Formula  Symmetry  Method  Result
Nb4SiTe4  Ibam  r²SCAN+rVV10  cell volume per atom 26.4 Å3/atom
monoclinic barium platinum selenide BaPt4Se6  C2/m, #12  r2SCAN  formation energy from the elements -0.78 eV atom⁻¹
orthorhombic cerium iridium silicide CeIr5Si2  Immm, #71  r2SCAN  cell volume per atom 15.9 Å3/atom
monoclinic C4F3Ge  P2, #3  r²SCAN+rVV10  net magnetization 0.00 μ_B/atom
hexagonal intermetallic FeCo3  P6_3/mmc, #194  r2SCAN  largest local moment 2.93 μ_B; saturation magnetization 2.15 T; modulus of the electron spin polarization P(E_F) 78 %; energy change from FM to the most stable non-FM ordering 128 meV per magnetic atom
half-Heusler IrSbTi  F-43m, #216  r2SCAN  shear modulus 71 GPa; Young's modulus 188 GPa
monoclinic AsMn2NaTe  P2/m, #10  r²SCAN+rVV10  crystallographic density D_x 4.64 g/cm3; decomposition energy (negative if stable) 36 meV per atom; cohesive energy 3.36 eV atom⁻¹
rhombohedral nickel manganese vanadium oxide NiMn2VO6  R3, #146  r²SCAN+rVV10  formation energy from the elements -2.10 eV atom⁻¹
monoclinic lithium strontium manganese nitride Li2Sr2MnN4  C2/c, #15  r2SCAN  net magnetization 0.11 μ_B/atom
NaLiSe  Pnma  r²SCAN+rVV10  crystallographic density D_x 3.14 g/cm3; decomposition energy (negative if stable) -20 meV per atom; cohesive energy 3.17 eV atom⁻¹
monoclinic FFe2NaO3  Cm, #8  r2SCAN  net magnetization 0.00 μ_B/atom
tetragonal RbAlF4 (rubidium tetrafluoroaluminate)  I4/mcm, #140  r2SCAN  formation energy from the elements -3.65 eV atom⁻¹
monoclinic potassium bismuth platinum oxide KBiPt2O6  C2/m, #12  r2SCAN  crystallographic density D_x 6.97 g/cm3; decomposition energy (negative if stable) 154 meV per atom; cohesive energy 4.03 eV atom⁻¹
KCaCl3  R3c  DD-r²SCANH  calculated bandgap 8.95 eV
cubic cesium silver sulfide CsAgS  P2_13, #198  r2SCAN  net magnetization 0.00 μ_B/atom
tetragonal intermetallic Mn2NiAl  P4mm, #99  r²SCAN+rVV10  cell volume per atom 12.9 Å3/atom